When Sc3S4 (space group P63/m) is calculated with DFT (r2SCAN), the shear modulus is 31 GPa and the Young's modulus is 80 GPa. When monoclinic Cu<sub>5</sub>PdLa<sub>2</sub> (space group P2<sub>1</sub>/m, No. 11) is calculated with DFT (r2SCAN), the shear modulus is 27 GPa and the Young's modulus is 74 GPa. We ran DFT (r2SCAN) on rhombohedral Rb<sub>6</sub>SeI<sub>4</sub> (space group R-3c, No. 167) and found that its shear modulus is 5 GPa and its Young's modulus is 12 GPa. When rhombohedral ordered Hg<sub>0.2</sub>Cd<sub>0.8</sub>Se (space group R3m, No. 160) is calculated with r2SCAN+rVV10, the shear modulus is 14 GPa and the Young's modulus is 39 GPa.